Computed values

Crystal	Case	Functional	Remark	¹⁷O QCC (C_Q) [MHz]
a-GaZnO (Ga:Zn = 1:5)	O atom (bonded to 2 Ga and 1 Zn; 3.98 Å from the defect) at interstitial H (charge -1; as H on metal; nearest metals Zn at 1.7 Å, Zn at 1.8 Å, Zn at 2.9 Å, Zn at 3.0 Å and Ga at 3.1 Å)	HSE06 on r²SCAN geometries	such values missed their lab check; a learned potential made the glass; usually not the lowest form at this charge	5.20